| compound | symmetry | system | method | remark | result |
|---|---|---|---|---|---|
| Hf2ReAu | Fm-3m, no. 225 | (111)-oriented surface | r2SCAN+rVV10 | - | surface energy 2.31 J/m² |
| NaLiWO4 | P4122 | - | DD-r2SCANH with spin-orbit coupling | - | excess of the least direct gap over the band gap by DD-r2SCANH 0.00 eV |
| Tl3AlF6 | C2/m, no. 12 | (001)-oriented surface | r2SCAN+rVV10 | - | surface energy 0.26 J/m² |
| Al2BAs2O8(AsO4) | C2, no. 5 | - | r2SCAN | - | volume 12.4 Å³ per atom |
| BaRu3Si2 | P6/mmm, no. 191 | (10-10)-oriented surface | r2SCAN | - | surface energy 1.88 J/m² |
| CaY3H11 | R3m | element: H, temperature: 600, vacancies: 2 | PET-MAD, by classical dynamics | an upper limit, from simulated cells that differ widely | log10 of H's tracer diffusion coefficient (or its upper limit) at 600 K with 2% of its sites empty, in dynamics under a universal potential -5.96 cm²/s; log10 of H's ionic conductivity (or its upper limit) at 600 K with 2% of its sites empty, in dynamics under a universal potential -0.35 S/cm |
| threefold-coordinated F in 4 nm HfO2 on 1.205 nm SiO2 with a +0.4 V dipole | - | - | HSE06 trap levels in a Markov noise model with charge-sheet steps | - | log10 of the telegraph noise in µV 2.42 |
| Si: silicon with 1 As added and 3 Si removed, in charge state −2, structure 87ce25 | - | - | PBEsol | - | energy from the start -0.80 eV |